{"compound": "amorphous HfO2 with 6.7 OH per 100 Å² of surface", "system": "reaction O-[C3H9Si]* + InCp → O-In* + [C3H9Si]C5H5 (InCp = (cyclopentadienyl)indium) at a full inhibitor layer of (dimethylamino)trimethylsilane (bound by SiMe3(NMe2) + H* → SiC3H9* + C2H7N; 2.5 per nm²), 1.19 nm² cell", "method": "r2SCAN+rVV10", "remark": "not checked against measurements; one patch of a glass that a learned potential made", "reaction energy with the products still adsorbed, referenced to the separated reactants [eV]": 0.44, "ΔE_rxn (separated reactants → separated products) [eV]": 0.73}
{"compound": "W(110) (clean surface)", "system": "H2O adsorbed on a full inhibitor layer of 1-hexyne (bound by BuCCH → C6H9* + ½ H2; 5.4 per nm²), 1.48 nm² cell", "method": "r2SCAN+rVV10", "Δμ per cell on adsorption (positive for positive end outward) [e Å]": -0.13, "Φ(with adsorbate) − Φ(without adsorbate) [eV]": 0.16, "zero-point correction to the adsorption energy, ΔE_ZPE [eV]": 0.06, "harmonic-limit adsorption entropy at 250 °C, 1 bar [J/(mol K)]": -122}
{"compound": "Cu(111) (clean surface)", "system": "reaction Ru(acac)3 → Ru(acac)2* + acac* (Ru(acac)3 = tris(acetylacetonato)ruthenium), 1.48 nm² cell", "method": "RPBE//r2SCAN+rVV10", "remark": "r2SCAN+rVV10 missed its lab check on barriers; the saddle may be that of another motion", "ETS − E(separated reactants) [eV]": 3.20}
{"compound": "Ru(0001) (clean surface)", "system": "reaction Ru(tmm)(CO)3 → C7H5O3Ru* + H* (by C-H scission; Ru(tmm)(CO)3 = tricarbonyl(trimethylenemethane)ruthenium) at a full inhibitor layer of p-toluidine (bound by toluidine → C7H8N* + ½ H2; 1.9 per nm²), 1.57 nm² cell", "method": "r2SCAN+rVV10", "remark": "the inhibitors move aside, over an unknown barrier", "transition-state C–H distance (reacting atoms) [Å]": 1.56, "transition-state H–Ru distance (reacting atoms) [Å]": 3.46, "transition-state C–Ru distance (reacting atoms) [Å]": 2.10}
{"compound": "TiN(111), with a full layer of NH in the places of the next N", "system": "reaction N-H* + MoF6 → N-MoF5* + HF, 0.93 nm² cell", "method": "RPBE//r2SCAN+rVV10", "remark": "not checked against measurements", "reaction energy with the products still adsorbed, referenced to the separated reactants [eV]": -0.47, "ΔE_rxn (separated reactants → separated products) [eV]": -0.21, "gaseous product desorption energy [eV]": 0.26}
{"compound": "Mo(110) (clean surface)", "system": "reaction CoCp2 → Co(C5H5)* + C5H5* (CoCp2 = bis(cyclopentadienyl)cobalt), 1.12 nm² cell, gas at 10 Pa", "method": "transition-state theory on optB88-vdW//r2SCAN+rVV10", "remark": "r2SCAN+rVV10 missed its lab check on sticking probabilities; crowded by its periodic images; from a constrained structure, not a true saddle; the adsorbed molecule has a nearly broken bond; with estimated vibrations", "lg(k/s⁻¹) for the reaction starting from the adsorbed state, 250 °C": 2.5}
{"compound": "Si(100)-(2×1), with one H on each dimer atom, carrying the product of Si-H* + Ru(EtCp)(dmpd) → Si-Ru(EtCp)* + Hdmpd", "system": "H2 adsorbed, 1.18 nm² cell", "method": "transition-state theory on HSE06-D3(BJ)//r2SCAN+rVV10", "remark": "not checked against measurements; the reference surface relaxed to a lower form", "Arrhenius parameter Ea of molecular desorption at 250 °C [eV]": 0.20, "common logarithm of k_des in s⁻¹ for the molecularly adsorbed species leaving intact at 150 °C": 9.4, "common logarithm of k_des in s⁻¹ for the molecularly adsorbed species leaving intact at 250 °C": 9.9, "common logarithm of k_des in s⁻¹ for the molecularly adsorbed species leaving intact at 350 °C": 10.2, "common logarithm of k_des in s⁻¹ for the molecularly adsorbed species leaving intact at 450 °C": 10.4}
{"compound": "disordered RuO2 layer on Ru(0001), with 3.8 OH per nm² (a model of ruthenium's native oxide)", "system": "reaction [C6H6N]* + MoCl5 → Cl* + [C6H6N]MoCl4 at a full inhibitor layer of aniline (bound by aniline + OH* → C6H6N* + H2O; 3.8 per nm²), 1.57 nm² cell", "method": "r2SCAN+rVV10", "remark": "not checked against measurements; a structure isn't fully relaxed; from a constrained structure, not a true saddle; one patch of a glass that a learned potential made; the adsorbed precursor is ionized, so this holds only at about one per cell", "ETS − EIS, with the adsorbed state as initial state (IS) [eV]": 1.13}
{"compound": "4H-SiC(0001), with one OH on each top Si atom", "system": "reaction O-H* + Ru(PhEt)(Et-chd) → O-Ru(Et-chd)(PhEt·H)* (Ru(PhEt)(Et-chd) = (1-ethyl-1,4-cyclohexadiene)(ethylbenzene)ruthenium), 0.98 nm² cell", "method": "optB88-vdW//r2SCAN+rVV10", "remark": "not checked against measurements; on the hexagonally stacked one of this polytype's two terraces", "reaction energy with the products still adsorbed, referenced to the separated reactants [eV]": 0.41}
{"compound": "amorphous SiO2 with 4.1 OH per nm²", "system": "reaction C8H11O2Si* + H2O → C8H12O3Si + H* at a full inhibitor layer of trimethoxy(phenyl)silane (bound by SiPh(OMe)3 + H* → SiC8H11O2* + CH4O; 2.1 per nm²), 1.45 nm² cell", "method": "rev-vdW-DF2//r2SCAN+rVV10", "remark": "r2SCAN+rVV10 missed its lab check on layers' densities and losses; a higher saddle may lie on the way; one patch of a glass that a learned potential made; the slab has a lower form", "ETS − EIS, with the adsorbed state as initial state (IS) [eV]": 1.60, "ETS − E(separated reactants) [eV]": 0.92}
{"compound": "clean C54-TiSi2(001)", "system": "reaction C4H12NSi* + H2O → C4H13NSi + OH* at a full inhibitor layer of bis(dimethylamino)dimethylsilane (bound by SiMe2(NMe2)2 → SiC4H12N* + C2H6N*; 1.3 per nm²), 1.57 nm² cell", "method": "optB88-vdW//r2SCAN+rVV10", "remark": "r2SCAN+rVV10 missed its lab check on layers' densities and losses; the slab has a lower form", "ETS − EIS, with the adsorbed state as initial state (IS) [eV]": 0.54, "ETS − E(separated reactants) [eV]": -0.17, "reaction energy with the products still adsorbed, referenced to the separated reactants [eV]": -1.31, "ΔE_rxn (separated reactants → separated products) [eV]": 0.03, "gaseous product desorption energy [eV]": 1.34}
{"compound": "β-Si3N4(0001) surface terminated with 6.0 Si-H and 6.0 NH groups per nm²", "system": "reaction N-H* + HfCp(NMe2)3 → N-Hf(C5H5)(NMe2)2* + HNMe2 (HfCp(NMe2)3 = (cyclopentadienyl)tris(dimethylamido)hafnium), 1.50 nm² cell", "method": "ωB97M-V//r2SCAN+rVV10", "remark": "r2SCAN+rVV10 missed its lab check on barriers", "ETS − EIS, with the adsorbed state as initial state (IS) [eV]": 1.49, "ETS − E(separated reactants) [eV]": 0.57}
{"compound": "native oxide of molybdenum, modeled as amorphous MoO3 with 4.1 OH per nm²", "system": "H2 adsorbed on a full inhibitor layer of butanethiol (bound by BuSH + OH* → C4H9S* + H2O; 4.1 per nm²), 1.46 nm² cell, gas at 10 Pa", "method": "transition-state theory on rev-vdW-DF2//r2SCAN+rVV10", "remark": "r2SCAN+rVV10 missed its lab check on layers' densities and losses; one patch of a glass that a learned potential made", "log10 of the fractional coverage of physisorbed or chemisorbed intact molecules in equilibrium with the gas at 250 °C, not counting reactions": -7.8}